Computed values

Calculations on CH3CH(CH3)OH on Ir(111) with 11.6 preadsorbed F atoms per nm² (1.03 nm² cell) with rev-vdW-DF2 yield a shortest O–Ir bond length between adsorbate and surface of 2.06 Å, a max. C-C bond length (adsorbate) of 1.52 Å, an intramolecular C–H bond length of the adsorbed species of 1.14 Å and an intramolecular C–O bond length of the adsorbed species of 1.48 Å.